Q: What does r2SCAN on HSE06 geometries give for a P–Be defect pair (P_C–Be_Si) in 4H-SiC (4H polytype, charge 0, spin 1/2, on the hexagonal site of Si and the quasi-cubic site of C, about C1 symmetry, nucleus: C with 1 Be at 1.81 Å and 3 Si at 1.85 to 1.86 Å, 3.0 Å from the atom with the most spin)?
A: The Voronoi spin population of the atom is 0.057 electrons.

Task: estimate the DD-PBE0 on HSE06 geometries result for W substituting for Hf in polar orthorhombic HfO₂ in Pca2₁ (charge -2, spin 1, about C1 symmetry, nucleus: W with 6 O at 2.09 to 2.32 Å and 1 Hf at 2.88 Å, part of the defect and with the most spin) (remark: this charge is never the stable one; the electron may be partly the host's own).
Answer: Voronoi spin population of the atom 1.542 electrons

Task: estimate the HSE result for W substituting for Ga in zinc-blende GaAs in F-43m (charge +1, spin 1, about Td symmetry, nucleus: Ga with 4 As at 2.45 to 2.49 Å, 4.04 Å from the atom with the most spin, mean of 12 alike).
Answer: Voronoi spin population of the atom 0.021 electrons, integrated s spin density inside the atomic PAW sphere 0.007 electrons and atomic p spin population ρp (PAW sphere) 0.015 electrons

Task: estimate the DD-PBE0 on HSE06 geometries result for Nb on Zr's site next to interstitial H in monoclinic ZrO2 in P21/c (charge -1, spin 1/2, about C1 symmetry, nucleus: Nb with 1 H at 1.77 Å and 7 O at 2.08 to 2.34 Å, part of the defect and with the most spin).
Answer: Voronoi spin population of the atom 0.776 electrons

Task: estimate the r2SCAN on HSE06 geometries result for a substitutional Cr dopant in diamond-cubic Ge (at the measured lattice, charge -1, spin 3/2, about C3v symmetry, nucleus: Ge with 3 Ge at 2.43 Å and 1 Cr at 2.45 Å, 2.45 Å from the atom with the most spin) (remark: may be spin-contaminated; sensitive to the k-mesh).
Answer: Voronoi spin population of the atom -0.017 electrons

Task: estimate the HSE result for an O–Ta defect pair (Oᵢ–Ta_Hf) in HfZrO₄ in Pc (polar orthorhombic phase, Hf and Zr in alternate (001) planes, charge -2, spin 1/2, about C1 symmetry, nucleus: Ta with 8 O at 2.00 to 2.65 Å, part of the defect and with the most spin).
Answer: Voronoi spin population of the atom 0.686 electrons, integrated s spin density inside the atomic PAW sphere 0.100 electrons, Nd↑ − Nd↓ in the atom's PAW sphere 0.666 electrons and f-projected spin magnetization within the atom's PAW sphere 0.001 electrons

Task: estimate the DD-PBE0 on HSE06 geometries result for a Se–S defect pair (Se_Si–S_Si) in diamond cubic Si (charge +1, spin 1/2, about C3v symmetry, nucleus: Si with 1 S at 2.29 Å and 3 Si at 2.33 to 2.36 Å, with the most spin, mean of 3 alike) (remark: probably depends on the cell's size; sensitive to the k-mesh).
Answer: Voronoi spin population of the atom 0.055 electrons

Q: What does HSE give for a Ti–Li defect pair (Ti_Al–Li_Al) in wurtzite AlN in P6₃mc (charge -2, spin 1/2, about Cs symmetry, nucleus: Ti with 4 N at 1.86 to 2.16 Å, part of the defect and with the most spin)?
A: The Voronoi spin population of the atom is 0.883 electrons, the integrated s spin density inside the atomic PAW sphere is 0.006 electrons, the atomic p spin population ρp (PAW sphere) is 0.006 electrons and the Nd↑ − Nd↓ in the atom's PAW sphere is 0.826 electrons.